DFT results

Crystal  System  Theory  Remark  Result
O-site Cl dopant in low-density a-InGaZnO<sub>4</sub> (4.75 g/cc)  E<sub>F</sub> at the CBM, chemical potentials referenced to ½Cl<sub>2</sub> and ½O<sub>2</sub>  DD-PBE0  a learned potential made the glass; not checked against measurements; some of its traps are shallow in r2SCAN, and may ionise in a larger cell  σ(E<sub>f</sub>) over sites, q = -1 0.51 eV
hydroxylated monoclinic ZrO<sub>2</sub> (-111) facet with 4.5 μ-OH groups per nm²  C atom (in C2H3O2; bonded to 2 O and C) of reacted acetic acid (split into C2H3O2 (on Zr) and H (on O)), surface coverage 0.75 nm⁻²  HSE06 ΔSCF on r2SCAN+rVV10 geometries  its lab check passed, but had no case like this; other products may be lower; less sure, as electrons probably drifted into a level that the hole pulls down  C 1s XPS peak position on a binding-energy scale zeroed at the adsorbate-free surface's vacuum level and calibrated with one measured line 293.72 eV